GGA-PBEsol run on (111) face of diamond strained by −1% with two-thirds of its sites occupied by fluorine and one-third by hydrogen finished: grafting energy = 0.700 eV per site